Simulation summary

Compound	Space group	System	Functional	Result
Hf2ZrSn2Se10	P-1	S substituting for Se (next to 1 Hf and 2 Sn), 1 in 20	rVV10	N(E) within ~0.4 eV of E<sub>F</sub> 0.301 states/eV per atom
SnPtSe<sub>4</sub>	P-3m1	iodine-for-selenium substitution (I<sub>Se</sub>) (site 4 of 4), site fraction 1/24	HSE06+D3(BJ)	N(E) within ~0.4 eV of E<sub>F</sub> 0.181 states/eV per atom
Ti<sub>3</sub>MoRuCo	P4mm	neutral titanium vacancy (V<sub>Ti</sub>) (next to 4 Co, 4 Ru and 6 Ti), supercell of 24 atoms	PBEsol	N(E) within ~0.4 eV of E<sub>F</sub> 0.891 states/eV per atom; spin polarization near the Fermi level -1.16 %; total magnetic moment per cell 0.963 Bohr magnetons; largest on-site spin moment 0.339 Bohr magnetons
SrYAu<sub>2</sub>Al<sub>2</sub>	Pmn2<sub>1</sub>	-	r²SCAN	N(E) within ~0.4 eV of E<sub>F</sub> 0.520 states/eV per atom; SrAuAl–YAuAl mixing energy (Pnma endmembers as reference) 39.99 meV/atom